First-principles data

compound; symmetry; theory; centroid of the occupied S 3p PDOS (E_VBM = 0) [eV]
Rb5InS4; P21/m; r2SCAN+rVV10; -0.68